hexagonal La2O3, Hf substitutional on La neighboring a N substitutional on O, charge -2, at a 4-fold site of O, C1 but nearly Cs symmetry | RPBE at r2SCAN's lattice | N–Hf bond length at the defect 2.030 Å
Si2H6* → SiH3SiH2* + H* on Co/Si-terminated CoSi(100) with 1.3 iPr-amd per nm², 1.56 nm² cell, iPr-amd: N,N'-diisopropylacetamidinate | harmonic transition-state theory on optB88-vdW//rev-vdW-DF2 (remark: the same calculation in rev-vdW-DF2 missed its lab check on clean surfaces' barriers; it may split as it lands) | log10(kf/s⁻¹) at 200 °C 7.5 | log10(kf/s⁻¹) at 300 °C 8.4 | log10(kf/s⁻¹) at 400 °C 9.1
SiO2 on Si(001) (model 2), Si atom (bonded to 3 Si at 2.31 to 2.44 Å; 2.3 Å from the defect's centre; 0.8 Å into the Si from the interface) at interstitial H (charge 0; spin moment 1 μB; 0.1 Å into the Si from the interface) in a stack | hybrid DFT (HSE06) (remark: one small model of the interface) | q_IAO(Si) in the ground state -0.12 e
initially bare monoclinic WO3(001), after adsorbing 0.9 HCl per nm², 1.08 nm² cell | RPBE//r2SCAN+rVV10 | E_vac(modified) − E_vac(unmodified), each relative to the potential deep in the slab 0.19 eV
the first transition state in the aqueous cleavage of the B-O bond of B(OH)2-OSi(OH)3 (a cluster model of borosilicate glass) by HF, 6 further explicit waters, etchant at 1 mol/L, associative path; at this point: B-F forms and H transfer | B3LYP-D4/C-PCM | B–O(leaving group) distance 1.413 Å | magnitude of the imaginary vibrational frequency 249 cm⁻¹ | length of the partially formed B-F bond 1.934 Å | angle between the incoming and leaving groups at the reaction center 99 deg
subsurface N interstitial in Mo(100), the most weakly bound atom of an adsorbed layer of 5.0 N atoms/nm² (4 per cell), with the others left on the surface, most stable site 2.15 to 4.3 Å deep | rev-vdW-DF2 (remark: this method missed its lab check on pure metals) | energy difference ΔE with respect to N at the surface adsorption site 2.01 eV
Ru (space group Fm-3m), under a constant hydrostatic pressure of 8 GPa, in tension along [100], other stresses relaxed, stress and strain counted from the hydrostatic state | DFT (r2SCAN) (remark: past the first instability in r2SCAN) | stiffness of the softest long-wavelength acoustic mode at a tensile strain of 10% 127.5 GPa | stiffness of the softest long-wavelength acoustic mode at a tensile strain of 12.5% 120.0 GPa | stiffness of the softest long-wavelength acoustic mode at a tensile strain of 20% 48.8 GPa
bare Cu(111), reaction NMe2* → MeN=CH2* + H* (ligand's decomposition on a metal; following HNMe2 → NMe2* + H), 0.88 nm² cell | RPBE//r2SCAN+rVV10 (remark: not checked against measurements) | reaction energy 0.03 eV
MgO (space group Fm-3m), vanadium (V, which isn't a vacancy) on Mg's site, net spin 1 μB at charge +2 and 2 μB at charge +1 | hybrid DFT (HSE06) (remark: such energies were too low in their lab check) | vertical emission energy for radiative capture of an electron by the defect in charge state +2 3.44 eV | vertical optical ionization energy, electron to the conduction band, initial charge state +1 5.98 eV | photon energy of vertical emission on hole capture at charge +1, if radiative 0.56 eV | vertical photoionisation energy for hole release from charge state +2 3.09 eV
TaSi2 (space group P6222), Cr migration by the vacancy mechanism, on Ta's site, paired with a vacancy of Ta | optB86b-vdW on r2SCAN geometries | μ(Cr) at the transition state 0 μB
the aqueous cleavage of the Si-O bond of SiF3-OSi(NH2)3 (a cluster model of silicon oxynitride) by H3PO4, 3 further explicit waters, etchant at 1 mol/L, associative path | PBE0-D3(BJ)/SMD//B3LYP-D4 (remark: this method missed its lab check) | ΔG‡(25 °C, largest rise from reactants or any earlier minimum) 28.2 kJ mol⁻¹ | log₁₀(k_TST/s⁻¹) per bond (25 °C, [etchant] = 1 M) 7.9
Al3InP4 (space group P-43m), Pt substitutional on Al, an ordered alloy | r2SCAN with HSE06 band edges (remark: such peaks were too low in GaN) | peak emission energy Eem for hole capture at charge -1 (if radiative) 1.18 eV